Task: estimate the transition-state theory on r²SCAN+rVV10 result for the reaction PH3(g) → PH2* + H* (dissociative adsorption) at two bonded surface atoms (bare Si and bare Si) on otherwise H-saturated Si(110) (1.25 nm² surface cell) (remark: this method missed its lab check on barriers).
Answer: log10 r (r in s⁻¹ per free site), from the gas phase at 1 Torr and 800 °C 4.5, log10 r (r in s⁻¹ per free site), from the gas phase at 1 Torr and 1000 °C 4.2, lg(k/s⁻¹), adsorbed state → TS, at 400 °C 9.0, lg(k/s⁻¹), adsorbed state → TS, at 600 °C 9.9, lg(k/s⁻¹), adsorbed state → TS, at 800 °C 10.4 and lg(k/s⁻¹), adsorbed state → TS, at 1000 °C 10.8

Q: What does transition-state theory on r²SCAN+rVV10 give for the reaction Ge2H6(g) → GeH3* + GeH3* (dissociative adsorption) at two neighbouring rebonded atoms at a step's foot (bare Ge and bare Ge) on otherwise H-covered Si(001)-2×1 with rebonded SB steps (4.73 nm² cell) (remark: this method missed its lab check on barriers)?
A: The log10 r (r in s⁻¹ per free site), from the gas phase at 1 Torr and 400 °C is 1.1, the log10 r (r in s⁻¹ per free site), from the gas phase at 1 Torr and 600 °C is 1.2, the log10 r (r in s⁻¹ per free site), from the gas phase at 1 Torr and 800 °C is 1.4, the log10 r (r in s⁻¹ per free site), from the gas phase at 1 Torr and 1000 °C is 1.5, the lg(k/s⁻¹), adsorbed state → TS, at 400 °C is 8.4 and the lg(k/s⁻¹), adsorbed state → TS, at 600 °C is 9.3.

Task: estimate the transition-state theory on HSE06-D3(BJ)//r²SCAN+rVV10 result for the etch step (*O)2SiF2 + MeOH(g) → (*O)SiF2(OCH3) + *OH (MeOH breaking the Si-O back bond; once the site has reacted with 1 HF) on hydroxylated α-cristobalite SiO2(101) (4.9 OH/nm², single silanols) (1.63 nm² surface cell) (remark: r2SCAN+rVV10 missed its lab check on barriers; a higher saddle may lie on the way).
Answer: log₁₀ of the barrier-crossing rate (s⁻¹ per free site) from the gas phase at 250 °C and 1 Torr -4.1, log₁₀ of the barrier-crossing rate (s⁻¹ per free site) from the gas phase at 600 °C and 1 Torr -2.0, log₁₀[k(25 °C)/s⁻¹] for reaction from the adsorbed complex -9.1, log₁₀[k(250 °C)/s⁻¹] for reaction from the adsorbed complex -0.3 and log₁₀[k(600 °C)/s⁻¹] for reaction from the adsorbed complex 4.4

Q: What does transition-state theory on ωB97M-V//r²SCAN+rVV10 give for the reaction PH3(g) → PH2* + H* (dissociative adsorption; PH2 goes to the Ga atom and H to the As atom) at two top atoms that surface each other across a trough (bare Ga and bare As) on clean GaAs (110) (1.35 nm² surface cell) (remark: r2SCAN+rVV10 missed its lab check on barriers)?
A: The log10 r (r in s⁻¹ per free site), from the gas phase at 1 Torr and 400 °C is 1.2, the log10 r (r in s⁻¹ per free site), from the gas phase at 1 Torr and 550 °C is 1.4, the log10 r (r in s⁻¹ per free site), from the gas phase at 1 Torr and 700 °C is 1.6, the lg(k/s⁻¹), adsorbed state → TS, at 400 °C is 6.1, the lg(k/s⁻¹), adsorbed state → TS, at 550 °C is 7.2 and the lg(k/s⁻¹), adsorbed state → TS, at 700 °C is 8.0.

Task: estimate the transition-state theory on RPBE//r²SCAN+rVV10 result for the reaction PH3(g) → PH2* + H* (dissociative adsorption; PH2 goes to the Si atom and H to the C atom) at two bonded surface atoms (bare Si and bare C) on otherwise H-passivated 4H-SiC(11-20) (1.07 nm² surface cell) (remark: r2SCAN+rVV10 missed its lab check on barriers).
Answer: log10 r (r in s⁻¹ per free site), from the gas phase at 1 Torr and 1100 °C 1.5, log10 r (r in s⁻¹ per free site), from the gas phase at 1 Torr and 1350 °C 1.8 and log10 r (r in s⁻¹ per free site), from the gas phase at 1 Torr and 1600 °C 2.0

Task: estimate the transition-state theory on r²SCAN+rVV10 result for the etch step (*N)2(*NH)Si(OH) + HF(g) → (*N)2SiF(OH)···*NH2 (HF adding across the Si-N back bond (to *NH)) on β-Si3N4(0001) surface with 6.0 NH2 groups and 6.0 NH groups per nm² (1.50 nm² surface cell) (remark: this method missed its lab check on barriers; a higher saddle may lie on the way).
Answer: log₁₀ of the barrier-crossing rate (s⁻¹ per free site) from the gas phase at 250 °C and 1 Torr -3.5, log₁₀ of the barrier-crossing rate (s⁻¹ per free site) from the gas phase at 600 °C and 1 Torr -1.1, log₁₀[k(25 °C)/s⁻¹] for reaction from the adsorbed complex -9.8, log₁₀[k(250 °C)/s⁻¹] for reaction from the adsorbed complex -0.4 and log₁₀[k(600 °C)/s⁻¹] for reaction from the adsorbed complex 4.6

Task: estimate the transition-state theory on ωB97M-V//r²SCAN+rVV10 with a CCSD(T) cluster correction result for the reaction Ge-H* + BCl3 → Ge-BCl2* + HCl (ligand exchange on a hydrogen-ended surface) on Ge(100)-(2×1), with one H on each dimer atom (1.28 nm² cell) (remark: not checked against measurements).
Answer: log10 r (r in s⁻¹ per free site), from the gas phase at 1 Torr and 100 °C -15.2, log10 r (r in s⁻¹ per free site), from the gas phase at 1 Torr and 200 °C -11.6, log10 r (r in s⁻¹ per free site), from the gas phase at 1 Torr and 300 °C -9.1, log10 r (r in s⁻¹ per free site), from the gas phase at 1 Torr and 400 °C -7.4, lg(k/s⁻¹), adsorbed state → TS, at 100 °C -6.4 and lg(k/s⁻¹), adsorbed state → TS, at 200 °C -2.2